DFT results

Compound	Symmetry	Case	Method	Result
cubic MoNiAl2	Fm-3m	-	DFT-PBE	lowest q = 0 optical phonon frequency ν_opt (minus sign if imaginary) 177.0 cm⁻¹
WC-type TaN	-	-	DFT-PBE	lowest q = 0 optical phonon frequency ν_opt (minus sign if imaginary) 511.5 cm⁻¹
LuGaO3	P63/mmc	-	MACE-MPA-0+D3(BJ) (machine-learned potential)	lowest q = 0 optical phonon frequency ν_opt (minus sign if imaginary) 74.62 cm⁻¹
tetragonal Pb4Al2TaNbO12	I4/mmm	-	r²SCAN+rVV10	lowest q = 0 optical phonon frequency ν_opt (minus sign if imaginary) -55.08 cm⁻¹
hexagonal WS2	P63/mmc	ε_biax = +1% in the (0001) plane	GFN1-xTB (tight binding)	lowest q = 0 optical phonon frequency ν_opt (minus sign if imaginary) 22.48 cm⁻¹
trigonal InGaAlAs3	P3m1	-	DFT-PBEsol	lowest q = 0 optical phonon frequency ν_opt (minus sign if imaginary) 43.64 cm⁻¹
rhombohedral In2GaBSb4	R3m	-	PET-OMat-S (machine-learned potential)	lowest q = 0 optical phonon frequency ν_opt (minus sign if imaginary) 31.40 cm⁻¹
α-Zr	-	-	DFT-r2SCAN	lowest q = 0 optical phonon frequency ν_opt (minus sign if imaginary) 89.49 cm⁻¹
trigonal ScGaN2	P3m1	ε_biax = -2% in the (11-20) plane	DFT-PBE	lowest q = 0 optical phonon frequency ν_opt (minus sign if imaginary) 145.2 cm⁻¹; ⟨ε∞⟩ 6.604; n∞ (orientational average) 2.570
trigonal InAl3N4	P3m1	at a pressure of 6 GPa	DFT-PBEsol	lowest q = 0 optical phonon frequency ν_opt (minus sign if imaginary) 90.68 cm⁻¹; ⟨ε∞⟩ 5.286
orthorhombic TaNbBi2	Imm2	-	DFT (LDA)	lowest q = 0 optical phonon frequency ν_opt (minus sign if imaginary) 81.63 cm⁻¹
tetragonal Sc2InN3	I4/mmm	-	DFT (LDA)	lowest q = 0 optical phonon frequency ν_opt (minus sign if imaginary) 134.5 cm⁻¹